Simulation summary

MgO, N–Li complex (NO–LiMg), charge +3, spin 1/2, about Cs symmetry, nucleus: Mg with 6 O at 2.03 to 2.38 Å, 3.3 Å from the atom with the most spin, mean of 2 alike by HSE06 → quadrupole coupling eQVzz/h of ²⁵Mg 7.69 MHz, field-gradient asymmetry η 0.10, net spin on the atom (in its Voronoi cell) 0.003 electrons